compound	case	functional	remark	result
otherwise H-covered Si(110)	band of the Si-H stretch of SiH bonded to three Si (the higher in wavenumber of 2 such; 3 modes per cell) at the reacting site after the step GaCl3(g) → GaCl2* + Cl* (at two bonded surface atoms (bare Si and bare Si)), 1.3 nm² cell	rev-vdW-DF2	not checked against measurements; the product may have lower forms	infrared intensity I<sub>⊥</sub> (per cell, field perpendicular to the surface plane) 10 km/mol
α-cristobalite SiO2(101) with 4.9 single silanols per nm²	band of the scissor of NH2 bonded to N and Ru (one mode per cell) at the reacting site after the step O-Ru(EtCp)* + N2H4 → O-Ru(NHNH2)* + EtCpH (earlier: Ru(EtCp)(dmpd) binds at O-H and loses dmpd as Hdmpd; dmpd = 2,4-dimethylpentadienyl), 1.6 nm² cell	r2SCAN+rVV10	not checked against measurements; the product may have lower forms	infrared intensity I<sub>⊥</sub> (per cell, field perpendicular to the surface plane) 2.1 km/mol
β-Si<sub>3</sub>N<sub>4</sub>(10-10) surface terminated with 4.5 NH<sub>2</sub> and 4.5 NH per nm²	band of the Si-N stretch of NH2 bonded to Si (mixed with the antisymmetric Si-N stretch of NH bonded to two Si; 4 modes per cell) at the reacting site before the step N-H* + Hf(NMe2)4 → N-Hf(NMe2)3* + HNMe2, 1.3 nm² supercell	r2SCAN+rVV10	not checked against measurements	infrared intensity I<sub>⊥</sub> (per cell, field perpendicular to the surface plane) 140 km/mol
amorphous InGaZnO<sub>4</sub> slab bearing 6.9 OH per square nanometer of surface	band of the bend of OH bonded to two Zn (the lower in wavenumber of 2 such; one mode per cell) at the reacting site after the step O-H* + O-AlCl2* → (O)2AlCl* + HCl (earlier: AlCl3 monomer binds at O-H and loses Cl as HCl), 1.2 nm² supercell	PBEsol	not checked against measurements; one small patch, and a learned potential made the glass; other bonds also changed, which the equation doesn't show; the product may have lower forms; rough, from few k-points	IR band intensity per simulation cell (sum over both field directions parallel to the surface) 220 km/mol
hydroxylated monoclinic HfO2(-111), with 2.3 terminal OH and 2.3 bridging OH per nm²	band of the Mo-O stretch of O bonded to Mo (the lower in wavenumber of 2 such; one mode per cell) at the reacting site after the step O-H* + MoOCl4 → O-MoOCl3* + HCl, 1.3 nm² cell	PBEsol	not checked against measurements; other bonds also changed, which the equation doesn't show; the product may have lower forms; rough, from few k-points	IR band intensity per simulation cell (sum over both field directions parallel to the surface) 450 km/mol
Ru(0001) with 0.25 ML of O in hcp hollows, (2×2)	band of the bend of CH bonded to two C and Ru (mixed with the C-C stretch of CH bonded to two C and Ru; the 4th highest in wavenumber of 7 such; 6 modes per cell) at the reacting site after the step RuCp2 → Ru(C5H5)* + C5H5*, 1.0 nm² supercell	rev-vdW-DF2	not checked against measurements; another conformer than in r2SCAN+rVV10; the product may have lower forms	infrared intensity I<sub>⊥</sub> (per cell, field perpendicular to the surface plane) 1.9 km/mol
clean Ge(001)-2×1	band of the wag of BH2 bonded to two Ge (one mode per cell) at the reacting site after the step BH3(g) → BH2* + H* (at the two atoms of one dimer (bare Ge and bare Ge)), 2.6 nm² cell	PBEsol	not checked against measurements; other bonds also changed, which the equation doesn't show; the product may have lower forms; rough, from few k-points	IR band intensity per simulation cell (sum over both field directions parallel to the surface) 63 km/mol